DFT results

| crystal | symmetry | functional | remark | result |
|---|---|---|---|---|
| C13H16ClN5O3PtS | P-1 | r²SCAN+rVV10 | - | ⟨V_Bader⟩(Pt) 24.1 Å³; ⟨V_Bader⟩(C) 10.3 Å³; ⟨V_Bader⟩(O) 16.3 Å³; ⟨V_Bader⟩(N) 10.1 Å³; ⟨V_Bader⟩(H) 5.6 Å³; ⟨V_Bader⟩(S) 24.8 Å³ |
| Au3P11 | Cm | DFT-r2SCAN | - | volume 20 A^3/atom |
| GdRu4Sn6 | I-42m | DFT-r2SCAN | metallic, and in good metals electrons carry most of the heat | B/G ratio 2.07; P-wave velocity VP 4.84 km s⁻¹; vt 2.63 km s⁻¹; average speed of sound 2.93 km s⁻¹; Debye temperature θD 316 K; minimal lattice thermal conductivity (k_min) 0.74 W/m·K |
| CaMnRuGe2 | I-4m2 | DFT-r2SCAN | - | site-projected magnetic moment of Ca -0.05 μB; site-projected magnetic moment of Mn 3.37 μB; site-projected magnetic moment of Ru -0.08 μB; site-projected magnetic moment of Ge -0.08 μB |
| Li6ZnF8 | Fm-3m | DFT-r2SCAN | - | E_hull 40 meV atom⁻¹; cohesive energy 4.21 eV/atom; mass density 3.17 g cm⁻³ |
| Zr4TaGa3 | I4/mcm | DFT-r2SCAN | - | magnetic moment 0.0 μB/atom |
| Pd3Sn2Ge | P21/m | DFT-r2SCAN | - | E_form -0.4 eV/atom |
| SrCuO2 | Cmcm | DFT-r2SCAN | - | elastic modulus c44 82.0 GPa; elastic modulus c55 36.2 GPa; elastic modulus c66 22.0 GPa |